We ran GFN1-xTB (tight binding) on ordered InP$_{0.25}$As$_{0.5}$Sb$_{0.25}$ [P-42m, tetragonal] (remark: without LO-TO splitting) and found that its ω$_{max}$(Γ) is 318 cm⁻¹.